DFT results

Calculations on a Nb interstitial defect in diamond cubic elemental silicon [Fd-3m, no. 227] (charge 0, spin 1/2, about C3v symmetry, nucleus: Nb with 10 Si at 2.45 to 2.81 Å, part of the defect and with the most spin) with r2SCAN on HSE06 geometries (remark: transition-metal guests' couplings missed their lab check; sensitive to the k-mesh; the orbital term is left out, and may be large; in a test radical the isotropic part was over 25% off the all-electron value) yield an A_dip(⁹³Nb) in the convention A∥ = A_iso + 2A_dip of 19.7 MHz.